delafossite CuGaO2 (space group R-3m) | derived from AMSET without the carriers' screening of phonons (r2SCAN's bands fitted to HSE06's, with spin-orbit coupling), and from the phonons' Boltzmann equation (r2SCAN+rVV10) | peak p-type ZT at 600 K with the lattice thermal conductivity scaled from 300 K: 0.064